{"formula": "a-InGaZnO₄ cooled at a rate of 3 × 10¹² K/s", "case": "O atom (bonded to 2 Ga and 1 Zn; 3.21 Å from the defect) at an O vacancy holding one H (charge +1; as H on metal; the missing O was bonded to 1 Ga and 2 Zn; nearest metals Ga at 1.5 Å, Zn at 2.0 Å, Zn at 2.6 Å, Ga at 2.9 Å and Ga at 2.9 Å)", "xc": "LAK on r²SCAN geometries", "remark": "such values missed their lab check; a learned potential made the glass; includes a lasting rearrangement of the glass; the sign means little, as η is near 1", "oxygen-17 quadrupolar coupling C_Q [MHz]": -4.52}